transition-state theory on rev-vdW-DF2//r2SCAN+rVV10 run on amorphous HfO2 with 6.7 OH/nm², reaction O-H* + HfCl4 → O-HfCl3* + HCl at a full inhibitor layer of FC6H4NH2 (bound by FC6H4NH2 + OH* → C6H5NF* + H2O; 3.3 per nm²), cell footprint 1.19 nm², gas pressure set to 10 Pa (remark: not checked against measurements; from a constrained structure, not a true saddle; one patch of a glass that a learned potential made; the top may be a constrained point on the way into the layer; with estimated vibrations) finished: log10 of the net rate per site in s⁻¹ at 150 °C, ignoring competing reactions = 1.1, log10 of the net rate per site in s⁻¹ at 250 °C, ignoring competing reactions = 0.7, log10 of the net rate per site in s⁻¹ at 350 °C, ignoring competing reactions = 0.6